compound; symmetry; system; method; remark; defect formation enthalpy ΔHf [eV]
H3AlS3; P2_12_12_1; neutral sulfur vacancy (site 1 of 3), 28-atom cell, from the pure elements; GGA-PBEsol; doubtful: it includes the strain energy of another functional's geometry; 1.78
NiAs2 (nickel diarsenide); P-1; neutral lithium interstitial defect, 30-atom cell, Ni-rich; PET-OMat-S (machine-learned potential); -; -0.78
GeSi2N4; Pm; neutral germanium vacancy (site 2 of 2), 28-atom cell, from the pure elements; GGA-PBE; -; 8.60
Na2SO4; Cmcm; neutral Na vacancy (6-fold site), 28-atom cell, from the pure elements; RPBE; doubtful: it includes the strain energy of another functional's geometry; 4.55